First-principles data

Crystal, Space group, System, Theory, Calculated bandgap [eV]
eta-Sn4Au, No. 68, "+1.6% biaxial strain in the (010) plane, other dimensions held", HSE06 hybrid DFT, 0.00
rhombohedral Sn2LaLiO6, No. 146, -, r2SCAN meta-GGA, 3.12
tetragonal Ga2Ca3O6, No. 139, at 6 GPa, GW (G₀W₀@PBEsol), 3.57
orthorhombic In2GaZnAu4Sr2, No. 21, -, HISS, 0.00